An S atom (bonded to 2 H, and to Al of the surface; donating 2 H bonds to F) of intact adsorbed H2S on AlN(0001), with three F for every four top Al atoms (coverage 1.00 per nm²) was studied in PBEsol ΔSCF on r2SCAN+rVV10 geometries (remark: its lab check passed, but had no case like this; the slab has an unscreened polarization field; the slab's own field lowers the top's lines by roughly 0.55 eV against the substrate's; a bond of the surface opens), where its core-level S 2p3/2 binding energy (from the vacuum level of the adsorbate-free surface, calibrated to one measured line) equals 170.06 eV.